First-principles data

Crystal; Space group; Case; Functional; Remark; Result
C2Si2TaTi3; Pmm2; -; GGA-PBEsol; -; ΔHf -0.33 eV atom⁻¹
CsKRb2Te2; P-3m1; -; GGA-PBEsol; -; static dielectric constant κ 14.7
CaMg3Sr2; P4/mmm; -; SevenNet-0 (machine-learned potential); -; "isotropic shear modulus μ (Hill approximation) 8.99 GPa; E_Hill 23.48 GPa; C11 26.52 GPa; C12 16.52 GPa; C13 17.23 GPa; C33 26.77 GPa"
I6Mo; R-3; at a pressure of 8 GPa; rVV10; -; density of states N(E) averaged over approximately EF ± 0.2 eV 0.598 states/eV per atom
L12 Ir3Ta; Pm-3m; -; r²SCAN; -; "electron-phonon coupling parameter 0.207; conduction-electron mean free path at 300 K 21.42 nm"
AlMo3TaW3; R3; -; PET-OMAD-S (machine-learned potential); -; "isotropic shear modulus μ (Hill approximation) 105.4 GPa; E_Hill 276.7 GPa; C11 378.4 GPa; C12 167.4 GPa; C13 191.2 GPa; C33 355.7 GPa"
CuNiSrZn2; Cmcm; -; r2SCAN+rVV10; -; ΔHf -0.11 eV atom⁻¹
H2SeSr2; I4/mmm; -; GGA-PBEsol; -; static dielectric constant κ 12.6
lutetium niobate; F-43m; -; GGA-PBEsol; -; volume per atom 30.7 Å3/atom
As2In7P2Sb3; R3m; uniaxial strain ε = +2.4% along [0001]; GGA-PBEsol; -; volume per atom 30.4 Å3/atom
Ga3InP3Sb; R3m; -; TM; doubtful: it includes the strain energy of another functional's geometry; ΔHf -0.14 eV atom⁻¹
InMg2; Immm; -; HSE; without LO-TO splitting; highest phonon wavenumber at q = 0 (without LO–TO splitting) 230 cm^-1
HgSe2Zn; Pmc2_1; -; GGA-PBEsol; without LO-TO splitting; highest phonon wavenumber at q = 0 (without LO–TO splitting) 217 cm^-1
silver aluminium selenide; P4_2/m; -; PET-OMAD-S (machine-learned potential); -; energy difference ΔE with respect to the I-42d phase 66.74 meV atom⁻¹
RhSc5; C2/m; -; r²SCAN; without LO-TO splitting; highest phonon wavenumber at q = 0 (without LO–TO splitting) 253 cm^-1
Ba2MgPd; R3m; -; MACE-MPA-0 (machine-learned potential); -; lowest q = 0 optical phonon frequency ν_opt (minus sign if imaginary) 51.01 cm^-1